Ba2Cr2OSe2F2 (I4/mmm) was studied in PBEsol (remark: not the ground state), where its lowest q = 0 optical phonon frequency ν_opt (minus sign if imaginary) equals 73.93 cm⁻¹.
TaNbMo4 (P-3m1) was studied in PBEsol, where its lowest q = 0 optical phonon frequency ν_opt (minus sign if imaginary) equals 160.6 cm⁻¹, its basal-plane ρ_e-ph at room temperature equals 4.489 μΩ cm, its phonon-limited resistivity along the c axis at room temperature equals 4.569 μΩ cm, its λ_e-ph equals 0.262 and its conduction-electron mean free path at room temperature equals 17.35 nm.
Au2AgZn (P4/mmm) (P = 4 GPa) was studied in PBEsol, where its lowest q = 0 optical phonon frequency ν_opt (minus sign if imaginary) equals 68.57 cm⁻¹.
K2CaPbBr6 (R3) was studied in PBEsol, where its lowest q = 0 optical phonon frequency ν_opt (minus sign if imaginary) equals 38.58 cm⁻¹, its orientationally averaged electronic relative permittivity ε_r,∞ equals 3.422, its polarization-averaged long-wavelength refractive index equals 1.850 and its linear birefringence (e-ray index minus o-ray index) equals -0.005.